First-principles data

monoclinic ordered In0.5Ga0.5P0.5As0.5 in Cm, (010)-oriented surface, 10.3 Å film
functional: DFT (PBE)
mean nearest-neighbour distance: 2.456 Å
distance between the top and bottom atomic planes of the slab: 9.033 Å
shortest interatomic distance: 2.342 Å

NbWO4, (010) film, about 11 Å thick ({110} on the underlying tetragonal axes), with Se for the outermost O
functional: DFT (PBE)
mean nearest-neighbour distance: 2.058 Å
geometric thickness (center to center of the outermost atoms): 11.69 Å
distance from a substituted site to the nearest host atom in the film: 2.607 Å

hexagonal NbSe2 in P6_3/mmc, sheet, 3 layers
functional: DFT (LDA)
density of states within about 0.2 eV of the Fermi energy: 0.626 states/eV per atom

hexagonal SiC in P-6m2, substitutional Ga impurity at the Si site (site 1 of 2), 1 in 18
functional: rev-vdW-DF2
remark: doubtful: the moment doesn't fit the electron count, so bands are partly filled on this k-mesh
total spin magnetic moment of the cell: 0.705 μB
highest spin magnetic moment among all atomic sites: 0.042 μB